{"compound": "SnBa2As2", "space_group": "Cmc21", "method": "PBEsol", "E_f [eV/atom]": -0.92}